Cd₄Te₂SeS (#121); r2SCAN and r2SCAN+rVV10 (remark: signs depend on the cell's orientation); r41: -4.15 pm/V; r63: -3.92 pm/V